Calculations on a freestanding HfO2 membrane with (-111) faces and 2 cation layers, derived from the monoclinic P21/c polymorph (in-plane lattice relaxed, with areas as cut, bare) with one-shot HSE06 on r2SCAN+rVV10 orbitals and geometries (remark: not checked against measurements; the k-mesh can miss a band edge) yield a mean electron affinity χ of the two faces, referenced to the bulk conduction band minimum of 2.22 eV. With RPBE ΔSCF on r2SCAN+rVV10 geometries, we obtain for an Al atom (bonded to 3 H and N, and to 2 Ni and Si of the surface) of intact adsorbed AlH3(NMe3) on clean (010) face of orthorhombic NiSi (Pnma, shortest axis b) (coverage 0.89 per nm²) (remark: its lab check passed, but had no case like this; the thin slab distorts; the surface is metastable, as it has a lower form; its calibration, in a metal, may not carry over; at best metastable, as a reacted form is lower) an EB(Al 2p3/2) (EF = 0, calibrated to one experimental line) of 73.85 eV. Calculations on a Zn atom (bonded to 4 O at 1.91 to 2.23 Å) in amorphous In-Ga-Zn-O (In:Ga:Zn = 1:1:4) (defect-free, quenched sample 4) with r2SCAN with semicore states (remark: such values missed their lab check; a learned potential made the glass) yield a ⁶⁷Zn quadrupole coupling C_Q (eQV_zz/h) of 30.4 MHz. Calculations on the band of the antisymmetric C-H stretch of CH3 bonded to Al and Si (one mode per cell) at the reacting site after the step SiMe3(NMe2) → SiMe3* + NMe2* on bare AlN(10-10) (0.9 nm² cell) with r2SCAN+rVV10 (remark: not checked against measurements; the product may have lower forms) yield a surface-normal component of the infrared intensity per cell of 0.1 km/mol.